* loss of one H atom from adsorbed H2O2 to the Ir(111) surface, leaving OOH* and H*, at a CO precoverage of 7.8 per nm², supercell area of 1.03 nm²: RPBE//rev-vdW-DF2 (remark: the layer rearranges into a higher form than its reference, and a lower one may exist; any barrier to entering the layer is left out) E_a,app (from the gas-phase reactant) 1.21 eV
* reaction of BBr3 with CH3C(O)OH to form BBr2OC(CH3)(O) and HBr in the gas phase: transition-state theory with Eckart tunneling on PBE0-D3(BJ)//ωB97X-D3(BJ) (remark: the same calculation in ωB97M-V missed its lab check on rates; overstated, as the saddle lies below the reactants) log10 k_HPL at 100 °C (k in cm³/molecule/s) -11.0, log10 k_HPL at 200 °C (k in cm³/molecule/s) -11.8, log10 k_HPL at 300 °C (k in cm³/molecule/s) -12.3, log10 k_HPL at 400 °C (k in cm³/molecule/s) -12.7
* a shorted capacitor of wurtzite Al0.67Sc0.33N (0001) on Al(111) and under Ru(0001), 8 cation planes thick, ordered alloy with zigzag chains of the rarer cation, fcc Al and hcp Ru strained to fit the film, abrupt single-domain model, polarized away from the top interface: HSE06 band edges on the r²SCAN+rVV10 line-up (remark: this method missed its lab check) Φ_n (P pointing away from the interface) 1.68 eV, φ_Bn at the interface where P points from the film into the electrode 1.37 eV, p-type Schottky barrier with polarisation pointing away from the interface 2.44 eV, E_F − E_V at the interface that the polarisation points towards 2.75 eV
* the gas-phase dissociative electron attachment e⁻ + VEt4 → VEt3⁻ (rearranged) + C2H5: B2GP-PLYP-D3(BJ)//ωB97X-D3(BJ) (remark: not checked against measurements) E_th (thermochemical, 0 K) 1.39 eV
* α-quartz GeO2 (space group P3121), N on O's site next to interstitial H, charge 0, C1 symmetry, local vibrational mode: the highest of 3, mainly a stretch of N-H: HSE06 at r²SCAN's lattice mode frequency (harmonic) 3481 cm-1
* MgO (space group Fm-3m), Ga on Mg's site next to a vacancy of Mg, charge +1, spin 1, about C2v symmetry, nucleus: Ga with 6 O at 1.97 to 2.10 Å, part of the defect, 3.57 Å from the atom with the most spin: hybrid DFT (HSE06) (remark: the isotropic part lacks core polarization) gallium-69 contact hyperfine constant -2.38 MHz, anisotropic part (A∥ − a_iso)/2 of the ⁶⁹Ga hyperfine interaction 0.22 MHz
* ligand redistribution TiBr4(g) + TiCl4(g) → TiBr3Cl(g) + TiBrCl3(g): transition-state theory with Eckart tunneling on PBE0-D3(BJ)//ωB97X-D3(BJ) (remark: not checked against measurements) log10 k_HPL at 100 °C (k in cm³/molecule/s) -16.6, log10 k_HPL at 200 °C (k in cm³/molecule/s) -16.3, log10 k_HPL at 300 °C (k in cm³/molecule/s) -16.0, log10 k_HPL at 400 °C (k in cm³/molecule/s) -15.8
* NiSi (MnP-type) (110) twin GB with N interstitials, number of solute atoms per unit GB area = 1.47 nm⁻²: r²SCAN + Landauer transport (remark: this method missed its lab check on pure metals' clean boundaries; may not be converged) RA_doped − RA_clean 0.6 fΩ m², RA product 1.77 fΩ m², average reflection probability R 51.7 %, conductance per area from the Landauer formula 0.2923 ×10¹⁵ S/m²
* an extra Mg atom in amorphous Nb2O5, charge +2, Fermi level at mid-gap, mean over cells' lowest sites: PBEsol on r²SCAN geometries (remark: not checked against measurements; a learned potential made the glass; the glass settled further in some cells) insertion energy relative to bulk Mg -5.07 eV, solution energy with a gas-phase Mg atom as reference -6.78 eV
* AlAs (space group F-43m, no. 216), compressed along the [110] axis, cell otherwise free to relax: DFT (r2SCAN) (remark: on a k-mesh that may miss the band edges; past the first instability in r2SCAN) calculated band gap at 14% compressive strain 0.00 eV, calculated band gap at 16% compressive strain 0.00 eV, calculated band gap at 18% compressive strain 0.00 eV, calculated band gap at 19% compressive strain 0.00 eV, calculated band gap at 20% compressive strain 0.00 eV
* ZnF2(110), reaction Zn* + 2 F* + CH3CN(g) → Zn vacancy + ZnF2(CH3CN)(g) at a top Zn atom (originally bonded to 5 F), 1.65 nm² cell: RPBE//r²SCAN+rVV10 (remark: not checked against measurements) overall ΔE per removed atom 1.43 eV
* CpH on the Al-terminated NiAl(100) slab: rev-vdW-DF2 ΔZPE_ads 0 eV, net charge of the adsorbed species by Bader analysis -2.53 e, adsorbate-induced work function change, one adsorbate per 1.0 nm² 0.10 eV, highest adsorbate normal-mode frequency (harmonic approximation) 2944 cm-1
* InP, Be-P pair (Be_In–P_In), charge -1, Cs symmetry, local vibrational mode: the 13th highest of 13 found about its light atoms, mainly a stretch of P-P, in a phonon gap: DFT (r2SCAN) (remark: further local modes may be missing; the cell may be too small) fraction of the mode's kinetic energy localized on the defect's P atom 0.30, fraction of the mode's kinetic energy on a P atom 2.24 Å from the defect's Be atom 0.17, modal kinetic energy fraction (one P at 2.90 Å from the defect P) 0.14, proportion of the vibrational mode's kinetic energy localised on the phosphorus neighbour with the greater share among the 2 at 2.32 Å from the defect's phosphorus 0.03, mode KE fraction on a P neighbor at 2.32 Å from the defect P (lower value of 2 such neighbors) 0.03, tilt of the defect P atom's oscillation direction away from ⟨111⟩ 20 degrees
* S migration along the fcc Au Σ11 (113)[1-10] symmetric tilt GB: DFT-PBEsol (remark: the same calculation in r2SCAN missed its lab check) Q along [1-10] (formation + migration) 0.84 eV, Q along [33-2] (formation + migration) 0.99 eV, minimum activation energy over directions, referenced to bulk diffusion -0.07 eV, effective boundary activation energy with segregation, Q_gb + E_seg, minus the bulk activation energy (lowest-Q direction) -0.40 eV
* organosilicate glass (SiCOH) with CH2 as a quarter of its bridges (modelled as Si32C16O48H32), reaction Si-O + H2S → Si-SH + H-O of one molecule with one Si-O bond, mean over 3 typical bonds: r²SCAN on r²SCAN+rVV10 geometries (remark: barely checked against measurements; the glass is a bond-switching model; probably about 0.2 eV too low, to judge by coupled cluster on molecules; at some sites the attacked bond doesn't fully break) TS energy (relative to the isolated molecule and bare glass) 2.57 eV, activation energy relative to the molecule's lowest-energy state next to the bond 2.52 eV
* an extra Ir atom in amorphous GeSe, charge +3, Fermi level at mid-gap, mean over cells' lowest sites: HSE06 on r²SCAN geometries (remark: not checked against measurements; a learned potential made the glass) solution energy with a gas-phase Ir atom as reference -6.65 eV
* a shorted capacitor of polar (Pca21) Hf0.5Zr0.5O2 (111) between Rh(111) electrodes, 6 cation planes thick, ordered alloy, fcc Rh strained to fit the film, abrupt single-domain model, polarization counted from cubic fluorite, with 1/2 O added for each outermost cation at its top interface, polarized toward the top interface, at the interface that the polarization points toward: r²SCAN+rVV10 (remark: not checked against measurements; the film reconstructed here) areal number density of film Zr to electrode Rh contacts 13.3 per nm², min. contact length (film Zr to electrode Rh) 3.17 Å, average contact length d_avg from zirconium in the film to rhodium in the electrode 3.35 Å
* SiHCl3(ads) → SiHCl2(ads) + Cl(ads) over Si-precovered (14.4 per nm²) Ru/Si-terminated RuSi(110) of the CsCl type, supercell area of 0.97 nm²: harmonic transition-state theory on rev-vdW-DF2 (remark: this method missed its lab check on clean surfaces' barriers; the surface itself rearranges) log10 k_f(200 °C) in s⁻¹ 4.6, log10 k_f(300 °C) in s⁻¹ 5.9, log10 k_f(400 °C) in s⁻¹ 6.9, log₁₀(k_−1/s⁻¹), reverse step, per site with θ = 1 for each reacting adsorbate, T = 300 °C 1.3, log10 γ at 300 °C, γ = reaction probability per gas-surface collision -6.8
* galena (PbS) (space group Fm-3m, no. 225), Al substituting for Pb (Al_Pb): DD-RSH-CAM + a hydrogenic model with r²SCAN's band mass (remark: spin-orbit coupling matters here, and is left out; this method missed its lab check) (+/0) donor level above the valence band 0.59 eV, (+/0) donor level below the conduction band 0.00 eV
* Si(100)-(2×1), with one H on each dimer atom, reaction Si-H* + AlCl3 → Si-Cl* + AlHCl2 (ligand's swap with surface hydrogen), 1.18 nm² cell: rev-vdW-DF2//r²SCAN+rVV10 (remark: not checked against measurements) energy barrier relative to the adsorbed reactants 0.77 eV, energy of the transition state with respect to the infinitely separated reactants 0.02 eV, reverse barrier from the adsorbed products 0.32 eV, overall activation energy (maximum energy increase from any state to any later state, including desorption) 1.22 eV
* oxidation of the Si–Ge bond in Si(OH)3-GeH3 (a cluster model of SiGe) by aqueous H2O2 in the presence of HF, extra explicit H2O: 3, etchant: 1 M and preassociated, oxidation: multistep: LC-ωPBE-D3(BJ)/SMD//B3LYP-D4 (remark: this method missed its lab check; ωB97M-V's barriers for Ge and SiGe are far above those from measured etch rates) effective activation Gibbs energy at 25 °C (maximum rise above the lowest preceding minimum, reactants included) 115.0 kJ mol⁻¹, base-10 logarithm of the per-bond Eyring rate in s⁻¹ at 25 °C and a pre-associated etchant concentration of 1 mol L⁻¹ -7.4
* diffusion of the N self-interstitial along the Σ17 (410)[001] symmetric tilt grain boundary in rock-salt TiN: RPBE (remark: not checked against measurements; may depend on the cell's width) activation energy for migration along [1-40] 3.48 eV, lowest activation energy for migration along the boundary minus that in the bulk 0.33 eV, migration barrier in the easiest direction minus the bulk's, plus the segregation energy -3.87 eV
* wurtzite GaN (space group P63mc), Fe on Ga's site next to P on N's site, in its lowest form at each charge: DFT (r2SCAN) (remark: not checked against measurements) lowest eigenvalue of the elastic dipole tensor in charge state -1, with the Fermi level at the VBM (positive for lattice expansion) 17.7 eV, intermediate principal value of the force dipole tensor (elastic dipole, positive for dilation of the crystal) in the -1 charge state, E_F at the valence band top 18.8 eV, largest principal elastic dipole component, q = -1, Fermi level referenced to and set at the VBM (positive sign for lattice dilation) 19.6 eV
* COOH on Cp-precovered Ru(10-15) (1.8 Cp/nm²), supercell area of 1.69 nm²: rev-vdW-DF2 shortest O–Ru bond length between adsorbate and surface 2.13 Å, shortest C–Ru bond length between adsorbate and surface 2.03 Å, max. O-C bond length (adsorbate) 1.35 Å, internal O-H bond length of the adsorbate 0.99 Å
* amorphous multicomponent oxide with In, Ga and Zn cations in a mole ratio of 1:2:1, O atom (bonded to 3 Ga and 1 Zn; to 2 Ga and 1 Zn without the defect; 2.38 Å from the defect) at interstitial H (charge -1; as H on metal; nearest metals Ga at 1.6 Å, Zn at 2.1 Å, In at 2.8 Å, Zn at 3.0 Å and Zn at 3.2 Å): LAK on r²SCAN geometries (remark: such values missed their lab check; a learned potential made the glass; usually not the lowest form at this charge) C_Q (e²qQ/h) of ¹⁷O 2.14 MHz
* single Ag interstitial in amorphous SiOₓ, x = 1.5, net charge 0, mean of per-cell minimum-energy sites: DFT (r2SCAN) (remark: this method missed its lab check; the glass is a bond-switching model; charge or spin leaves the guest in some cells) minimum interatomic distance to Ag 2.46 Å
* atomic Si adsorbed on Si-terminated Mo3Si(110) precovered with 17.7 Si per nm², supercell area of 1.35 nm²: RPBE//rev-vdW-DF2 (remark: the same calculation in rev-vdW-DF2 missed its lab check on clean surfaces; the surface itself rearranges; the search may have missed a lower arrangement of the layer) ΔE_form (ref. SiH4(g) and H2(g)) 0.02 eV, change in adsorption energy relative to the clean surface (positive = weaker binding) 0.32 eV
* Zn4 cluster adsorbed on monolayer WS2, lowest-lying isomer found, unreacted with the support: DFT-PBEsol (remark: the same calculation in r2SCAN+rVV10 missed its lab check) average adatom–adatom binding energy per atom of the cluster, isolated-adatom reference (positive = attractive) 0.35 eV, energy cost of splitting off one atom as an isolated adatom 0.54 eV, formation energy per atom relative to the bulk metal 1.12 eV, per-atom atomisation energy of the adsorbed cluster into gas-phase atoms, leaving the clean slab 0.47 eV, energy to split into supported clusters of 2 and 2 atoms 0.90 eV
* ZnO, Ga-vacancy pair (Ga_Zn–V_O), spin magnetic moments of 0 and 1 μB in charge states +3 and +2, respectively, metastable in charge state +2: hybrid DFT (HSE06) (remark: one charge is never the lowest (negative U); the pair isn't bound at some charges; from an extrapolated curve; such values missed their lab check) E(q = +2, R_eq of q = +3) − E(q = +2, R_eq of q = +2) 0.93 eV, electron–phonon coupling strength (Huang–Rhys factor) in charge state +2, from the geometry of charge state +3 50
* bond scission of adsorbed SiI2OH that gives SiI2* and OH* on the Si-terminated (110) surface of Mo5Si3: optB88-vdW//rev-vdW-DF2 (remark: the same calculation in rev-vdW-DF2 missed its lab check) activation energy from the adsorbed reactant 0.55 eV
* amorphous multicomponent oxide with In, Ga and Zn cations in a mole ratio of 1:1:4, Zn atom (with a share of the trapped electrons; neighbours O at 2.04, 2.05 and 2.11 Å; nearest metal Zn at 2.58 Å; 1.67 Å from the defect) at an O vacancy (charge 0; the missing O was bonded to 3 Zn; nearest metals Zn at 1.6 Å, Zn at 1.7 Å, Zn at 2.1 Å, Zn at 3.0 Å and Zn at 3.0 Å): LAK on r²SCAN geometries (remark: such values missed their lab check; a learned potential made the glass) ⁶⁷Zn NMR quadrupolar coupling parameter C_Q -10.6 MHz, EFG asymmetry parameter η 0.33
* In-Zn-O in the amorphous phase (In:Zn at. ratio 2:1), O atom (bonded to 4 In; 3.27 Å from the defect) at an O vacancy with one H 3.3 Å away (charge -1; as H on metal; the missing O was bonded to 3 In and 1 Zn; the metals nearest to the vacant site are In at 1.8 Å, In at 1.9 Å, In at 2.0 Å, In at 3.4 Å and In at 3.5 Å): DFT (r2SCAN) (remark: not checked against measurements; a learned potential made the glass; metals trap two of the electrons, and in HSE06 such forms are almost never as stable as charge +1; without the cell's charged background, about 0.2 eV higher per unit of positive charge; with the core hole its sign may differ) initial-state O 1s core-level shift (CLS) from the mean O binding energy in the defect-free film 0.12 eV, initial-state O 1s core-level binding energy shift relative to the same atom in the defect-free structure -0.08 eV